First-principles data

* SrCaPd2O6 (Amm2), -0.8% uniaxial strain along [010]: LAK hole effective mass (harmonic mean over directions) 2.249 m_e
* BaAl2PbO6 (R-3): HLE16 (remark: doubtful) hole effective mass (harmonic mean over directions) 2.715 m_e
* rhombohedral HgPb4Se5 (R-3m): r2SCAN hole effective mass (harmonic mean over directions) 0.337 m_e
* monoclinic Al4As3Ga2Sb3 (Cm): r2SCAN hole effective mass (harmonic mean over directions) 0.185 m_e
* CdMgSeTe (R3m): r2SCAN+rVV10 hole effective mass (harmonic mean over directions) 0.310 m_e
* hexagonal O2Si (P6322), under uniaxial strain of -2.4% in the [11-20] direction: LDA (remark: doubtful: the cells may differ in a second way, such as a distortion that only some of them made, so their differences needn't come from the stated change) hole effective mass (harmonic mean over directions) 1.899 m_e
* monoclinic Lu3O14Ta2Y3 (C2), shear strain of +2.4% between the [010] and [001] directions: r2SCAN+rVV10 hole effective mass (harmonic mean over directions) 1.778 m_e
* monoclinic Ge2LuO7Sc (C2): MS1 hole effective mass (harmonic mean over directions) 2.423 m_e